First-principles data

Q: What does r2SCAN0 give for Na14Ho13F53 [No. 1]?
A: The volumetric mass density is 5.61 g/cc and the energy relative to competing phases is 27 meV/atom.